Calculated properties

compound  case  theory  remark  E<sub>a</sub> for desorption of the gaseous product (Arrhenius, 250 °C) [eV]  log10 of the desorption rate constant of the gaseous product in s⁻¹ at 250 °C
a-SiO<sub>2</sub> (4.1 OH/nm²)  reaction [C2H3O2]* + Ru(dmbd)(CO)3 → [C2H3O2]Ru(dmbd)(CO)2* + CO (Ru(dmbd)(CO)3 = tricarbonyl(2,3-dimethylbutadiene)ruthenium) at a full inhibitor layer of acetic acid (bound by AcOH + OH* → C2H3O2* + H2O; 3.4 per nm²), 1.45 nm² supercell, gas pressure 10 Pa  transition-state theory on ωB97M-V//r2SCAN+rVV10  not checked against measurements; one patch of a glass that a learned potential made; the slab has a lower form; with estimated vibrations  0.16  11.1